| crystal | case | theory | remark | result |
|---|---|---|---|---|
| monoclinic HfO₂ (P21/c) alloyed with Ce at 6.25% of the metal sites | epitaxially strained to the (111) plane of the polar phase at 0% biaxial strain, in its own lowest-energy orientation, single Hf₃₀Ce₂O₆₄ SQS | PBEsol | not checked against measurements; the monoclinic phase is strongly distorted | computed band gap (counting any defect levels) 2.2 eV |
| the gas-phase reaction Mg(thd)2 → Mg(thd) + thd | thd: 2,2,6,6-tetramethyl-3,5-heptanedionato | a collision-limit estimate on ωB97M(2)//PBE0-D3(BJ) | not checked against measurements | log10 of an upper bound on the high-pressure rate constant in s⁻¹ (200 °C) -36.0; log10 of an upper bound on the high-pressure rate constant in s⁻¹ (300 °C) -25.8; log10 of an upper bound on the high-pressure rate constant in s⁻¹ (400 °C) -18.6 |